Relaxed structures from a DFT study of CO adsorbed on Si(100)-(2×1), with one Br on each dimer atom

They can include metastable forms and reference structures, such as a clean host or a free molecule. Learned potentials proposed many of the starting structures, and made any amorphous part.

A slab (Br8CH16OSi56), relaxed in r2SCAN+rVV10 with the first 32 atoms held:
82
Lattice="10.8715 0 0 0 10.8715 0 0 0 28" pbc="T T F"
H 0.806 0.806 5.004
H 6.24 0.804 5
H 1.912 1.912 5.004
H 7.349 1.914 5
H 3.524 3.524 5.004
H 8.958 3.522 5
H 4.63 4.63 5.004
H 10.067 4.632 5
H 0.804 6.24 5
H 6.242 6.242 5.004
H 1.914 7.349 5
H 7.348 7.348 5.004
H 3.522 8.958 5
H 8.959 8.959 5.004
H 4.632 10.067 5
H 10.066 10.066 5.004
Si 0 0 5.927
Si 5.436 0 5.927
Si 2.718 2.718 5.927
Si 8.154 2.718 5.927
Si 0 5.436 5.927
Si 5.436 5.436 5.927
Si 2.718 8.154 5.927
Si 8.154 8.154 5.927
Si 4.077 1.359 7.286
Si 9.513 1.359 7.286
Si 1.359 4.077 7.286
Si 6.795 4.077 7.286
Si 4.077 6.795 7.286
Si 9.513 6.795 7.286
Si 1.359 9.513 7.286
Si 6.795 9.513 7.286
Si 8.132 0.022 8.643
Si 5.458 2.696 8.643
Si 10.85 2.74 8.643
Si 8.176 5.414 8.643
Si 2.696 5.458 8.643
Si 0.022 8.132 8.643
Si 5.414 8.176 8.643
Si 2.74 10.85 8.643
Si 1.359 1.359 9.922
Si 4.077 4.077 9.921
Si 6.795 6.795 9.921
Si 9.513 9.513 9.922
Si 6.795 1.359 10.078
Si 9.512 4.077 10.078
Si 1.359 6.795 10.078
Si 4.077 9.513 10.078
Si 0 0 11.243
Si 2.718 2.718 11.243
Si 5.436 5.436 11.242
Si 8.154 8.154 11.243
Si 5.436 0.001 11.475
Si 8.154 2.718 11.475
Si 0 5.436 11.475
Si 2.718 8.155 11.475
Si 9.578 1.294 12.725
Si 4.011 1.425 12.724
Si 1.424 4.011 12.724
Si 6.729 4.143 12.724
Si 4.142 6.73 12.723
Si 9.447 6.861 12.724
Si 6.86 9.448 12.724
Si 1.293 9.579 12.725
Si 2.213 0.505 13.934
Si 0.505 2.214 13.934
Si 4.931 3.223 13.933
Si 3.223 4.931 13.931
Si 7.649 5.941 13.933
Si 5.941 7.649 13.932
Si 10.367 8.659 13.934
Si 8.658 10.367 13.934
Br 8.139 0.012 16.031
Br 5.445 2.714 16.032
Br 10.86 2.733 16.031
Br 8.158 5.426 16.032
Br 2.711 5.45 16.031
Br 0.012 8.142 16.031
Br 5.422 8.16 16.031
Br 2.731 10.86 16.031
O 5.771 5.088 18.784
C 4.973 5.881 18.839

A slab (Br8CH16OSi56), relaxed in r2SCAN+rVV10 with the first 32 atoms held:
82
Lattice="10.8715 0 0 0 10.8715 0 0 0 28" pbc="T T F"
H 0.806 0.806 5.004
H 6.24 0.804 5
H 1.912 1.912 5.004
H 7.349 1.914 5
H 3.524 3.524 5.004
H 8.958 3.522 5
H 4.63 4.63 5.004
H 10.067 4.632 5
H 0.804 6.24 5
H 6.242 6.242 5.004
H 1.914 7.349 5
H 7.348 7.348 5.004
H 3.522 8.958 5
H 8.959 8.959 5.004
H 4.632 10.067 5
H 10.066 10.066 5.004
Si 0 0 5.927
Si 5.436 0 5.927
Si 2.718 2.718 5.927
Si 8.154 2.718 5.927
Si 0 5.436 5.927
Si 5.436 5.436 5.927
Si 2.718 8.154 5.927
Si 8.154 8.154 5.927
Si 4.077 1.359 7.286
Si 9.513 1.359 7.286
Si 1.359 4.077 7.286
Si 6.795 4.077 7.286
Si 4.077 6.795 7.286
Si 9.513 6.795 7.286
Si 1.359 9.513 7.286
Si 6.795 9.513 7.286
Si 8.132 0.022 8.643
Si 5.458 2.696 8.643
Si 10.85 2.74 8.643
Si 8.176 5.414 8.643
Si 2.696 5.458 8.643
Si 0.022 8.132 8.643
Si 5.414 8.176 8.643
Si 2.74 10.85 8.643
Si 1.359 1.359 9.922
Si 4.077 4.077 9.921
Si 6.795 6.795 9.922
Si 9.513 9.513 9.921
Si 6.795 1.359 10.078
Si 9.513 4.077 10.078
Si 1.359 6.795 10.078
Si 4.077 9.513 10.078
Si 0 0 11.243
Si 2.718 2.718 11.243
Si 5.436 5.436 11.243
Si 8.154 8.154 11.243
Si 5.436 0 11.475
Si 8.154 2.718 11.475
Si 0 5.436 11.475
Si 2.718 8.154 11.475
Si 9.579 1.294 12.724
Si 4.011 1.425 12.724
Si 1.425 4.011 12.724
Si 6.729 4.143 12.724
Si 4.143 6.729 12.725
Si 9.447 6.861 12.724
Si 6.861 9.447 12.724
Si 1.294 9.578 12.725
Si 2.214 0.505 13.934
Si 0.505 2.213 13.932
Si 4.931 3.223 13.933
Si 3.223 4.931 13.934
Si 7.649 5.941 13.932
Si 5.941 7.649 13.934
Si 10.367 8.659 13.934
Si 8.659 10.367 13.933
Br 8.134 0.012 16.029
Br 5.449 2.699 16.029
Br 10.858 2.73 16.029
Br 2.707 5.445 16.032
Br 8.166 5.422 16.029
Br 0.01 8.143 16.032
Br 5.425 8.165 16.032
Br 2.729 10.861 16.032
C 7.814 2.379 18.655
O 8.609 3.175 18.708

A slab (Br8CH16OSi56), relaxed in r2SCAN+rVV10 with the first 32 atoms held:
82
Lattice="10.8715 0 0 0 10.8715 0 0 0 28" pbc="T T F"
H 0.806 0.806 5.004
H 6.24 0.804 5
H 1.912 1.912 5.004
H 7.349 1.914 5
H 3.524 3.524 5.004
H 8.958 3.522 5
H 4.63 4.63 5.004
H 10.067 4.632 5
H 0.804 6.24 5
H 6.242 6.242 5.004
H 1.914 7.349 5
H 7.348 7.348 5.004
H 3.522 8.958 5
H 8.959 8.959 5.004
H 4.632 10.067 5
H 10.066 10.066 5.004
Si 0 0 5.927
Si 5.436 0 5.927
Si 2.718 2.718 5.927
Si 8.154 2.718 5.927
Si 0 5.436 5.927
Si 5.436 5.436 5.927
Si 2.718 8.154 5.927
Si 8.154 8.154 5.927
Si 4.077 1.359 7.286
Si 9.513 1.359 7.286
Si 1.359 4.077 7.286
Si 6.795 4.077 7.286
Si 4.077 6.795 7.286
Si 9.513 6.795 7.286
Si 1.359 9.513 7.286
Si 6.795 9.513 7.286
Si 8.132 0.022 8.643
Si 5.458 2.696 8.643
Si 10.85 2.74 8.643
Si 8.176 5.414 8.643
Si 2.696 5.458 8.643
Si 0.022 8.132 8.643
Si 5.414 8.176 8.643
Si 2.74 10.85 8.643
Si 1.359 1.359 9.922
Si 4.077 4.077 9.921
Si 6.795 6.795 9.922
Si 9.513 9.513 9.922
Si 6.795 1.359 10.078
Si 9.513 4.077 10.078
Si 1.359 6.795 10.078
Si 4.077 9.513 10.078
Si 0 0 11.243
Si 2.718 2.719 11.243
Si 5.436 5.436 11.243
Si 8.154 8.154 11.244
Si 5.436 0 11.475
Si 8.154 2.718 11.475
Si 0 5.436 11.475
Si 2.718 8.154 11.475
Si 9.578 1.294 12.725
Si 4.011 1.425 12.723
Si 1.425 4.012 12.724
Si 6.73 4.143 12.724
Si 4.143 6.73 12.724
Si 9.447 6.861 12.725
Si 6.861 9.447 12.725
Si 1.293 9.578 12.724
Si 2.213 0.505 13.932
Si 0.505 2.213 13.933
Si 4.931 3.224 13.932
Si 3.223 4.932 13.933
Si 7.649 5.941 13.934
Si 5.941 7.65 13.934
Si 10.367 8.659 13.934
Si 8.659 10.367 13.934
Br 8.142 0.014 16.031
Br 5.443 2.706 16.031
Br 10.868 2.729 16.033
Br 2.708 5.441 16.032
Br 8.166 5.423 16.031
Br 0.015 8.143 16.031
Br 5.423 8.166 16.031
Br 2.732 10.868 16.032
C 3.183 2.285 18.849
O 2.384 3.078 18.803

A slab (Br8CH16OSi56), relaxed in r2SCAN+rVV10 with the first 32 atoms held:
82
Lattice="10.8715 0 0 0 10.8715 0 0 0 28" pbc="T T F"
H 0.806 0.806 5.004
H 6.24 0.804 5
H 1.912 1.912 5.004
H 7.349 1.914 5
H 3.524 3.524 5.004
H 8.958 3.522 5
H 4.63 4.63 5.004
H 10.067 4.632 5
H 0.804 6.24 5
H 6.242 6.242 5.004
H 1.914 7.349 5
H 7.348 7.348 5.004
H 3.522 8.958 5
H 8.959 8.959 5.004
H 4.632 10.067 5
H 10.066 10.066 5.004
Si 0 0 5.927
Si 5.436 0 5.927
Si 2.718 2.718 5.927
Si 8.154 2.718 5.927
Si 0 5.436 5.927
Si 5.436 5.436 5.927
Si 2.718 8.154 5.927
Si 8.154 8.154 5.927
Si 4.077 1.359 7.286
Si 9.513 1.359 7.286
Si 1.359 4.077 7.286
Si 6.795 4.077 7.286
Si 4.077 6.795 7.286
Si 9.513 6.795 7.286
Si 1.359 9.513 7.286
Si 6.795 9.513 7.286
Si 8.132 0.022 8.643
Si 5.458 2.696 8.643
Si 10.85 2.74 8.643
Si 8.176 5.414 8.643
Si 2.696 5.458 8.643
Si 0.022 8.132 8.643
Si 5.414 8.176 8.643
Si 2.74 10.85 8.643
Si 1.359 1.359 9.922
Si 4.077 4.077 9.921
Si 6.795 6.795 9.921
Si 9.513 9.513 9.921
Si 6.795 1.359 10.078
Si 9.513 4.077 10.078
Si 1.359 6.795 10.077
Si 4.077 9.513 10.078
Si 0 0 11.243
Si 2.719 2.718 11.243
Si 5.436 5.436 11.243
Si 8.154 8.154 11.243
Si 5.436 0 11.475
Si 8.154 2.718 11.475
Si 0 5.436 11.475
Si 2.719 8.154 11.475
Si 9.579 1.293 12.724
Si 4.012 1.425 12.725
Si 1.425 4.011 12.724
Si 6.729 4.143 12.724
Si 4.143 6.729 12.724
Si 9.447 6.861 12.724
Si 6.861 9.447 12.725
Si 1.294 9.578 12.724
Si 2.214 0.504 13.934
Si 0.506 2.213 13.932
Si 4.932 3.223 13.934
Si 3.223 4.931 13.933
Si 7.649 5.941 13.932
Si 5.941 7.649 13.933
Si 10.368 8.658 13.933
Si 8.66 10.366 13.934
Br 8.146 0.011 16.032
Br 5.448 2.708 16.032
Br 10.86 2.732 16.029
Br 8.168 5.423 16.029
Br 2.705 5.455 16.029
Br 0.021 8.139 16.029
Br 5.426 8.164 16.031
Br 2.729 10.861 16.032
C 0.333 5.764 18.648
O 10.408 4.972 18.727
